DFT results

formula; space group; case; method; remark; result
Pt₃Ni₅Ge₃Si₅; No. 8; at 3 GPa; r²SCAN+rVV10; -; density of states within about 0.4 eV of the Fermi level 0.294 states/eV per atom
CaBi₂TiO₆; No. 146; at 8 GPa; r²SCAN; doubtful; mean electron mass 1.32 electron masses
Au₆InSn; No. 65; +1.5% shear strain between [100] and [010]; r²SCAN; -; "density of states within about 0.2 eV of the Fermi level 0.346 states/eV per atom; energy relative to the unstrained cell 0.210 meV/atom; shear stress 0.243 GPa"
WMo6; C2/m; +0.8% biaxial strain in the (001) plane; r²SCAN; -; volume 16 Å³ per atom
La₂AgAs₂O; No. 12; -; HSE; -; calculated band gap 0.5 eV
Nb5CrMn4; P4/mmm; -1.5% biaxial strain in the (001) plane; r²SCAN; -; calculated band gap 0.0 eV
CaAuAs; P-62m; -; HSE; doubtful: it includes the strain energy of another functional's geometry; energy relative to the P-6m2 structure 12.47 meV/atom
TaPd₆Zn; No. 123; -; PET-OMat-S (machine-learned potential); -; energy of formation -0.5 eV per atom